DFT results

We ran RPBE on a (0001)-oriented surface of HfMn<sub>6</sub>Ge<sub>6</sub> (space group P6/mmm) and found that its RPBE adsorption energy of CO is -1.07 eV, its RPBE adsorption energy of COOH is -0.03 eV and its ΔE_CO* − ΔE_COOH* calculated with RPBE is -1.04 eV. We ran RPBE on a (001)-oriented surface of Ag<sub>3</sub>Bi<sub>8</sub>S<sub>13</sub> (space group C2/m) (remark: relaxed again to an a axis 7% longer than its try's) and found that its RPBE adsorption energy of CO is -0.27 eV. We ran RPBE on the (112) surface of BaSm2FeS5 (space group I4/mcm) and found that its RPBE adsorption energy of CO is -0.52 eV. When WAl (space group Fd-3m) (slab: large) is calculated with RPBE, the RPBE adsorption energy of CO is -1.785 eV. We ran RPBE on a (10-12)-oriented surface of Zr<sub>2</sub>Co<sub>3</sub>Ga (space group P6<sub>3</sub>/mmc) and found that its RPBE adsorption energy of CO is -2.17 eV. When the (105) surface of Cu2Au3 (space group I4/mmm) is calculated with RPBE, the RPBE adsorption energy of CO is -0.42 eV. We ran RPBE on a (0001)-oriented surface of Bi<sub>3</sub>S<sub>4</sub> (space group R-3m) and found that its RPBE adsorption energy of CO is -0.01 eV, its RPBE adsorption energy of COOH is 0.06 eV and its ΔE_CO* − ΔE_COOH* calculated with RPBE is -0.07 eV. When a (001)-oriented surface of double perovskite Sr<sub>2</sub>CeIrO<sub>6</sub> is calculated with RPBE, the RPBE adsorption energy of CO is -2.371 eV. We ran RPBE on a (131)-oriented surface of Pt<sub>4</sub>Si (space group Cmmm) (slab: large) and found that its RPBE adsorption energy of CO is -1.66 eV. We ran RPBE on the (110) surface of β-MoGe2 (space group I4/mmm) and found that its RPBE adsorption energy of CO is -1.69 eV. When a (20-1)-oriented surface of MoRu<sub>2</sub> (space group C2/m) is calculated with RPBE, the RPBE adsorption energy of CO is -1.667 eV. We ran RPBE on the (0001) surface of TbNiZn (space group P-62m) and found that its RPBE adsorption energy of CO is -2.04 eV. When a (0001)-oriented surface of CoTiO<sub>3</sub> (space group R-3) is calculated with RPBE, the RPBE adsorption energy of CO is -0.46 eV. When a (10-10)-oriented surface of IrAl<sub>3</sub> (space group P6<sub>3</sub>/mmc) is calculated with RPBE, the RPBE adsorption energy of CO is -0.21 eV. When a (20-21)-oriented surface of Hf<sub>3</sub>Al (space group P6<sub>3</sub>/mmc) (slab: large) is calculated with RPBE, the RPBE adsorption energy of CO is -3.266 eV. We ran RPBE on the (001) surface of CeRh4B4 (space group P42/nmc) and found that its RPBE adsorption energy of CO is -1.249 eV.